Calculated properties

RuAl [Pm-3m], K on Ru's site / PBEsol on r²SCAN geometries (remark: not checked against measurements; may not be converged with the cell's size) / solution energy (against bulk K and bulk Ru): 5.43 eV
HfO<sub>2</sub> film on the GaN(0001) substrate, N atom (bonded to 3 Ga at 1.85 to 1.86 Å; 0.0 Å from the defect's centre; 1.1 Å into the GaN from the interface at the N face (000-1) of GaN) at an N dangling bond (backed by three Ga) (charge -1; 1.1 Å into the GaN from the interface at the N face (000-1) of GaN) in a stack / HSE06 ΔSCF (remark: atoms' shifts narrowly missed their lab check; one small model of the interface) / core-level N 1s binding-energy shift (relative to the mean line inside the GaN without the defect): -1.79 eV
Mo3Si [Pm-3n], Bi on Mo's site / optB86b-vdW on r²SCAN geometries (remark: not checked against measurements) / solution energy (against bulk Bi and bulk Mo): 4.96 eV
Y-doped, O-deficient tetragonal Hf<sub>0.5</sub>Zr<sub>0.5</sub>O<sub>2</sub> (P42/nmc) with Y on 12.5% of cation sites and compensating vacancies on 3.12% of O sites, polar-phase (001) in-plane lattice, ε<sub>∥</sub> = 0%, this phase in its lowest-energy epitaxial orientation, single quasirandom Hf<sub>14</sub>Zr<sub>14</sub>Y<sub>4</sub>O<sub>62</sub> supercell / DFT-LDA (remark: the same calculation in r2SCAN+rVV10 missed its lab check; the tetragonal cell is distorted, and is tetragonal only on average) / energy relative to the polar Pca21 film: -5.5 meV per formula unit
4H-SiC, complex formed by B at the C position and a C-site vacancy, both defects at cubic (k) sites of the C sublattice, net magnetic moment 1 μB when the charge is 0 and 0 μB when it is -1 / r2SCAN meta-GGA (remark: from an extrapolated curve; such barriers missed their lab check, and real ones can be far lower) / classical capture barrier from the configuration-coordinate curves (hole capture at charge -1): 0.81 eV
surface decomposition of CHCHN* to C<sub>2</sub>H<sub>2</sub>* + N* on the Al termination of NiAl(100) / RPBE//rev-vdW-DF2 (remark: not checked against measurements) / reaction energy (each species adsorbed separately): -0.13 eV
adsorbate-free Cu(111), surface Cu atom (bonded to 9 Cu, and to C and Co of the adsorbate; 0.1 Å above the adsorbate-free surface's top heavy atom; one of 5 alike) beside intact adsorbed dicobalt hexacarbonyl tert-butylacetylene, surface coverage 0.67 nm⁻² / r²SCAN ΔSCF on r²SCAN+rVV10 geometries (remark: its lab check passed, but had no case like this; partly dissociated, with a bond stretched by over 18%) / core-level Cu 2p3/2 binding energy (from the Fermi level, calibrated to one measured line): 932.94 eV / core-level Cu 2p3/2 binding-energy shift (relative to the substrate's own line): 0.14 eV / initial-state part of the Cu 2p3/2 shift (relative to the substrate's own line): 0.19 eV / final-state (screening) part of the Cu 2p3/2 shift (relative to the substrate's own line): -0.05 eV
hydroxylated wz-ZnO(0001) (5.6 μ-OH nm⁻²), surface O atom (bonded to 2 H and Zn; donating 2 H bonds to F; 0.6 Å above the adsorbate-free surface's top heavy atom) beside reacted NF3 (split into NO (with O from the slab, on O) and 3 × F (on Zn)), surface coverage 0.92 nm⁻² / r²SCAN+rVV10 (remark: the slab has an unscreened polarization field; other products may be lower) / bond length O-H: 0.99 Å / bond length O-Zn: 2.06 Å / shortest hydrogen-bond length from H to its acceptor (donated to F): 1.70 Å
adsorbate-free m-ZrO<sub>2</sub>(-111), etch step *ZrBr + HBr(g) → *ZrBr-Br + H (on 1 O), where Br is shared with Zr (HBr splitting its H-Br bond; once the site has reacted with 1 HBr), 1.33 nm² surface cell / RPBE//r²SCAN+rVV10 (remark: not checked against measurements) / adsorption energy before reaction (negative if bound): -0.18 eV
the aqueous cleavage of the Ge-Ge bond of Ge(GeH3)(OH)2-GeH3 (a cluster model of germanium) by HF2⁻, no further explicit waters, etchant at 1 mol/L, associative path / ωB97M-V/SMD//B3LYP-D4 (remark: this method missed its lab check; the vibrations don't confirm a saddle; with so few waters the separated reactants lie too high, so the etchant seems too reactive) / Gibbs energy of the second transition state relative to the separated reactants (Ge-Ge breaks, 25 °C): 96.2 kJ/mol
HfZrO<sub>4</sub> [Pc, monoclinic], complex formed by N at the O position and an O-site vacancy, polar orthorhombic phase, Hf and Zr in alternate (001) planes, charge 0, spin 1/2, on the O site with 1 Hf and 2 Zr at a mean 2.11 Å and the O site with 2 Hf and 2 Zr at a mean 2.19 Å, about C1 symmetry, nucleus: Hf with 6 O at 2.06 to 2.27 Å and 1 N at 2.15 Å, 6.39 Å from the atom with the most spin / HSE06 hybrid DFT (remark: the isotropic part lacks core polarization) / isotropic ¹⁷⁷Hf hyperfine coupling a: 25.1 MHz / axial ¹⁷⁷Hf hyperfine coupling b (A∥ = a + 2b): 0.89 MHz
Ta [Im-3m, cubic], N–vacancy complex, equilibrium vacancies, 1 bar N<sub>2</sub>, compound formation excluded / r2SCAN meta-GGA (remark: not checked against measurements; beyond the dilute limit, so only a formal value) / log10 of the solubility in N atoms per host atom (100 °C): -0.7 / log10 of the solubility in N atoms per host atom (400 °C): -1.8
reaction chd* → cyclo[CH2CHCHCHCHCH]* + H* on Rh(111) precovered with 11.9 H per nm², 1.01 nm² cell, chd: 1,3-cyclohexadiene / rev-vdW-DF2 / C-H distance in the transition state (breaking bond): 1.37 Å / magnitude of the transition state's imaginary frequency (rigid slab): 267 cm-1 / net Bader charge on the adsorbate in the transition state: -0.01 e / zero-point correction to the forward barrier: -0.12 eV
ZrN [Fm-3m, cubic], (111) facet, slab thickness 15.9 Å, 1×1 cell, relaxed, interplanar spacing at the cleavage plane 1.32 Å, terminations N and Zr, Zr side, outermost Zr site / r2SCAN meta-GGA (remark: r2SCAN probably overstates the clean faces' magnetism) / outward displacement from the bulk site: -0.04 Å / lateral displacement from the bulk site: 0.00 Å / Bader charge: 0.99 e / shortest Zr-N distance: 2.268 Å / atomic magnetic moment: 0.26 μB
alpha-cristobalite SiO<sub>2</sub> (101) surface carrying 4.9 × 10¹⁴ single silanols/cm², loss peak (mostly the antisymmetric C-H stretch of CH3 bonded to O) in the infrared difference spectrum (after less before, reacting groups only, field normal to the surface, 20 cm-1 line width) of the step O-Hf(OMe)3* + H2S → O-Hf(OMe)2(SH)* + MeOH (earlier: Hf(OMe)4 monomer binds at O-H and loses OMe as MeOH), cell area 1.6 nm² / r²SCAN+rVV10 (remark: such values missed their lab check in r2SCAN+rVV10; the product may have lower forms) / harmonic wavenumber: 3062 cm-1
clean AlN(10-10), reaction Si2H6(g) → SiH3* + SiH3* (dissociative adsorption; SiH3 goes to the N atom and SiH3 to the Al atom) at two top atoms that face each other across a trough (bare Al and bare N), 1.23 nm² cell / r²SCAN+rVV10 (remark: other bonds change too; the product isn't quite the equation's) / zero-point correction to the reaction energy (from the separated reactants to the product): 0.06 eV
InP [F-43m, cubic], Li_i at the P-terminated core of the Lomer dislocation, Burgers vector 1/2⟨110⟩, line along ⟨110⟩, glide plane (001), core structure: 5/7 ring, one defect per 16.7 Å of line / HSE06 on r²SCAN geometries (remark: the same calculation in r2SCAN missed its lab check in Si; may be much too strong, as the cell's other dislocations add to the shear; only the best place tried, as it's hardly bound or is repelled; includes the potential of a charged line, which depends on the cell; the crystal between the cell's cores is strongly sheared) / binding energy to the dislocation (positive if they attract, charge +1): -0.02 eV
Ge-doped t-Hf<sub>0.75</sub>Zr<sub>0.25</sub>O<sub>2</sub> (P42/nmc, 3.12% Ge on cation sites), no applied stress, one SQS realization with cell contents Hf<sub>23</sub>Zr<sub>8</sub>GeO<sub>64</sub> / HSE06 on r²SCAN+rVV10 geometries (remark: the same calculation in r2SCAN+rVV10 missed its lab check) / energy relative to the polar Pca21 phase: 32.4 meV per formula unit
gaseous NF2, name: nitrogen difluoride / binary-encounter-Bethe (BEB) theory on G0W0 levels//ωB97X-D3(BJ) (remark: not checked against measurements) / total electron-impact ionization cross section at 15 eV: 0.0693 Å² / total electron-impact ionization cross section at 20 eV: 0.474 Å² / total electron-impact ionization cross section at 30 eV: 1.66 Å² / total electron-impact ionization cross section at 50 eV: 3.07 Å² / total electron-impact ionization cross section at 70 eV: 3.69 Å² / total electron-impact ionization cross section at 100 eV: 4.01 Å²
gaseous SiF2Br2, name: dibromodifluorosilane / G0W0@ωB97X-D3(BJ)//ωB97X-D3(BJ) / binding energy of occupied level 7 (counted from the highest, with levels of like energy grouped): 16.2 eV / binding energy of occupied level 8 (counted from the highest, with levels of like energy grouped): 16.6 eV / binding energy of occupied level 9 (counted from the highest, with levels of like energy grouped): 17.5 eV / binding energy of occupied level 10 (counted from the highest, with levels of like energy grouped): 18.3 eV / binding energy of occupied level 11 (counted from the highest, with levels of like energy grouped): 20.0 eV
non-crystalline In-Ga oxide of metal composition In:Ga = 3:1, O atom (of a hydroxyl; neighbours In at 2.14 Å (which has 6 O), In at 2.24 Å (6 O); H at 0.982 Å; 0.98 Å from the defect) at interstitial H (charge -1; as a hydroxyl; nearest metals In at 2.6 Å, In at 2.6 Å, In at 2.7 Å, In at 2.7 Å and In at 3.1 Å) / LAK ΔSCF on r²SCAN geometries (remark: a learned potential made the glass; metals trap two of the electrons, and in HSE06 such forms are almost never as stable as charge +1; includes a lasting rearrangement of the glass; without the cell's charged background, about 0.2 eV higher per unit of positive charge) / core-level O 1s binding-energy shift (relative to its element's mean in the defect-free film): 1.22 eV
wurtzite GaN [P63mc], Li on Ga's site next to interstitial Be, charge +1, spin 1/2, about Cs symmetry, nucleus: Ga with 4 N at 1.89 to 2.03 Å and 1 Li at 2.28 Å, 2.03 Å from the atom with the most spin / DD-PBE0 on HSE06 geometries (remark: the isotropic part lacks core polarization) / isotropic ⁶⁹Ga hyperfine coupling a: -89.2 MHz / axial ⁶⁹Ga hyperfine coupling b (A∥ = a + 2b): 3.70 MHz
amorphous 3:1:1 indium-gallium-zinc oxide, O atom (bonded to 3 In and 1 Zn at 1.97 to 2.21 Å), melt-quench model no. 7, without defects / r2SCAN meta-GGA (remark: such values missed their lab check; a learned potential made the glass) / quadrupole coupling C_Q of ¹⁷O: 2.65 MHz / field-gradient asymmetry η: 0.87
InAl<sub>3</sub>P<sub>4</sub> [P-43m, cubic], Cr at the Al position, alloy with an ordered atomic arrangement / DD-RSH-CAM / distance from the Cr atom to its nearest neighbour, P (charge +1): 2.37 Å / displacement of the Cr atom from the lattice site (charge +1): 0.02 Å / distance from the Cr atom to its nearest neighbour, P (charge 0): 2.41 Å / displacement of the Cr atom from the lattice site (charge 0): 0.03 Å / distance from the Cr atom to its nearest neighbour, P (charge -1): 2.47 Å / displacement of the Cr atom from the lattice site (charge -1): 0.01 Å